{"compound": "monoclinic Lu2PtSi2", "space_group": "C2/m", "method": "DFT-r2SCAN", "energy of formation [eV per atom]": -1.09}
{"compound": "NaTa3O8", "space_group": "P21/c", "method": "DFT-r2SCAN", "energy of formation [eV per atom]": -3.02}
{"compound": "trigonal NaLaP2S6", "space_group": "P-31c", "method": "DFT-r2SCAN", "energy of formation [eV per atom]": -1.05}
{"compound": "monoclinic Pd2CdSi", "space_group": "P21", "method": "DFT-r2SCAN", "energy of formation [eV per atom]": -0.45}
{"compound": "orthorhombic TlPm4Te3", "space_group": "Cmmm", "method": "r²SCAN+rVV10", "energy of formation [eV per atom]": -1.43}
{"compound": "orthorhombic Y3GaO6", "space_group": "Cmc21", "method": "DFT-r2SCAN", "energy of formation [eV per atom]": -3.45}
{"compound": "GaHf23N12", "space_group": "Pmm2", "method": "DFT-r2SCAN", "energy of formation [eV per atom]": -1.26}
{"compound": "orthorhombic SrMg40Zn7N32", "space_group": "Imm2", "method": "r²SCANh", "energy of formation [eV per atom]": -0.68}
{"compound": "rhombohedral BaTiO3", "space_group": "R3m", "method": "DFT-r2SCAN", "energy of formation [eV per atom]": -3.42, "expt.": "BaTiO3 (P4mm): formation enthalpy = -1659.8 kJ/mol (298 K)"}
{"compound": "monoclinic BaLa7Ti8Sb8O48", "space_group": "C2", "method": "r²SCANh", "energy of formation [eV per atom]": -2.79}
{"compound": "Ni3Rh2", "space_group": "Immm", "method": "OFR2", "energy of formation [eV per atom]": 0.06}
{"compound": "MgSnF6", "space_group": "R-3", "method": "DFT-r2SCAN", "energy of formation [eV per atom]": -3.18}
{"compound": "monoclinic Hf4ON", "space_group": "P21/c", "method": "DFT-r2SCAN", "energy of formation [eV per atom]": -1.62}
{"compound": "cubic Fe13Sb3", "space_group": "Pm-3m", "method": "DFT-r2SCAN", "energy of formation [eV per atom]": 0.09}
{"compound": "YNi2Ga", "space_group": "P63/mmc", "method": "r²SCAN+rVV10", "energy of formation [eV per atom]": -0.55}
{"compound": "Nb5GaSb2", "space_group": "I4/mcm", "method": "DFT-r2SCAN", "energy of formation [eV per atom]": -0.39}
{"compound": "Mg3HgO4", "space_group": "Pmn21", "method": "DFT-HSE06", "energy of formation [eV per atom]": -2.06}
{"compound": "tetragonal Tl5Al3Se8", "space_group": "P-42m", "method": "r²SCAN+rVV10", "energy of formation [eV per atom]": -0.74}
{"compound": "trirutile MgTa2O6", "method": "DFT-r2SCAN", "energy of formation [eV per atom]": -3.13}
{"compound": "trigonal Pb3TeSe2", "space_group": "P-3m1", "method": "r²SCAN+rVV10", "energy of formation [eV per atom]": -0.60}
{"compound": "monoclinic HgGeS", "space_group": "P21/m", "method": "DFT-HSE06", "energy of formation [eV per atom]": -0.12}
{"compound": "tetragonal CdBeTe2", "space_group": "I-42d", "method": "r²SCAN+rVV10", "energy of formation [eV per atom]": -0.47}
{"compound": "triclinic Y7GaNb8O32", "space_group": "P1", "method": "r²SCANh", "energy of formation [eV per atom]": -3.34}
{"compound": "Cu3Au-type MnNi3", "method": "DFT-r2SCAN", "energy of formation [eV per atom]": -0.20}
{"compound": "tetragonal Li3Ba2MgSb4", "space_group": "P-4m2", "method": "r²SCAN+rVV10", "energy of formation [eV per atom]": -0.90}
{"compound": "tetragonal ordered AgGa0.5Al0.5Se2", "space_group": "I-4", "method": "HSE06+D3", "energy of formation [eV per atom]": -0.62}
{"compound": "monoclinic ZrTi4N6", "space_group": "C2/m", "method": "DFT-PBEsol", "energy of formation [eV per atom]": -1.68}
{"compound": "rhombohedral As3Se2", "space_group": "R-3m", "method": "r²SCAN+rVV10", "energy of formation [eV per atom]": -0.02}
{"compound": "Sr4CaCl10", "space_group": "Immm", "method": "DFT-HSE06", "energy of formation [eV per atom]": -2.64}
{"compound": "tetragonal ordered In0.5Al0.5P", "space_group": "P-4m2", "method": "r²SCANh", "energy of formation [eV per atom]": -0.57}
{"compound": "monoclinic Ba8CrNb7O28", "space_group": "Cm", "method": "DFT-r2SCAN", "energy of formation [eV per atom]": -3.00}
{"compound": "cubic Zn26SnS27", "space_group": "F-43m", "method": "r²SCANh", "energy of formation [eV per atom]": -0.97}